DFT results

Ca3At2I4 (P-1) by rVV10 -> B0 16 GPa
Mo2CSi (Pmm2) by DFT-PBEsol -> B0 249 GPa
Hf-Sc-Cu compound HfScCu (P4/nmm, no. 129) by DFT-PBEsol -> B0 96 GPa
WRh3Al4 (Pmmm) by SevenNet-l3i5 (machine-learned potential) -> B0 204 GPa
Ti3GaN2 (titanium gallium nitride) (P6_3/mmc, no. 194) by SevenNet-l3i5 (machine-learned potential) -> B0 216 GPa
MnZn3Te4 (P-42m) by PET-OMat-S+D3(BJ) (machine-learned potential) -> B0 50 GPa
Y2AsO2 (I4/mmm) by SevenNet-l3i5 (machine-learned potential) -> B0 67 GPa
PtGaGe (F-43m) by DFT-r2SCAN -> B0 132 GPa
Zr3Ir2In3 (P-62m) by SevenNet-l3i5 (machine-learned potential) -> B0 126 GPa
Zr-Ti-W compound ZrTiW (Imma, no. 74) by EAM (force field) (remark: doubtful: it relaxed to a cell whose proportions differ from the given one's by over 8%) -> B0 155 GPa
HfPtPdCu (I-4m2) by PET-MAD-S 1.6 (machine-learned potential) -> B0 176 GPa
LaRu2GeP (I4mm, no. 107) by SevenNet-0 (machine-learned potential) -> B0 116 GPa
Mg-Pd-Ag compound Mg4PdAg (P4/mmm, no. 123) by N12 -> B0 63 GPa
Ag2CaPbCl6 (silver calcium lead chloride) (R3, no. 146) by DFT-PBEsol -> B0 38 GPa
Ir-Cu-Al compound Ir3CuAl4 (P4/mmm, no. 123) by PET-OMAD-S (machine-learned potential) -> B0 199 GPa
InSbTeO6 (P312, no. 149) by MACE-MPA-0 (machine-learned potential) -> B0 69 GPa
MgV2Br6 (C2/m) by rVV10 (remark: not the ground state) -> B0 25 GPa
ordered CaTe0.2Se0.8 (Immm, no. 71) by DFT-PBEsol -> B0 49 GPa
La2In2Si3Ge (P3m1, no. 156) by DFT-PBEsol -> B0 70 GPa
HgCd3SeTe3 (P3m1) by DFT (LDA) -> B0 47 GPa
Sr-Cu-Ga compound SrCuGa (P4/nmm, no. 129) by DFT-PBEsol -> B0 40 GPa
IrRhCuSi (F-43m) by PET-MAD-S 1.6 (machine-learned potential) -> B0 236 GPa
ordered TiSi0.5Ge0.5 (P2/m, no. 10) by PET-OMAD-S (machine-learned potential) -> B0 126 GPa
Tl2Ti2O7 (thallium titanium oxide) (C2/m, no. 12) by DFT-PBEsol -> B0 114 GPa
Rh-Co-Pt compound RhCo3Pt2 (P2/m, no. 10) by DFT-PBEsol -> B0 244 GPa
BaSr2In3Sn3H3 (R3, no. 146) by PBE0+SOC -> B0 38 GPa
BeZn3S3Se (R3m) by DFT-PBEsol -> B0 78 GPa
Hf4AuSiC2 (P-6m2) by DFT-PBEsol -> B0 173 GPa
BaAs2 (C2/c) by DFT-HSE06 -> B0 40 GPa
TaNbCTe2 (C2/m, no. 12) by rVV10 -> B0 59 GPa
BaSrCaAs2 (barium strontium calcium arsenide) (Cmc2_1, no. 36) by DFT-PBEsol -> B0 32 GPa
Ba2IrPdO6 (Fm-3m) by PET-OMat-S (machine-learned potential) (remark: not the ground state) -> B0 119 GPa